formula & case & method & shortest bond length Zr-O [Å] & longest bond length Zr-O [Å] & bond length Zr-N (to the adsorbate) [Å] \\
\hline
clean monoclinic ZrO2(-111) surface & surface Zr atom (bonded to 6 O, and to N of the adsorbate; 0.9 Å below the adsorbate-free surface's top heavy atom; one of 2 alike) beside intact adsorbed Hf(NMe2)4, areal coverage of 0.75 per square nanometer & r2SCAN+rVV10 & 2.07 & 2.39 & 2.31 \\